Simulation summary

r2SCAN+U predicts that Mg2FeF6 in P42/mnm has a bulk modulus of 107 GPa.